Calculations on Ba2MgAs2 (space group Cmc21, orthorhombic) with WC yield a theoretical smallest direct gap of 0.812 eV.